We ran r²SCAN+rVV10 on TaNbSe [P4/nmm] and found that its average Bader volume of Ta is 17.3 Å³, its average Bader volume of Nb is 15.8 Å³ and its average Bader volume of Se is 23.4 Å³.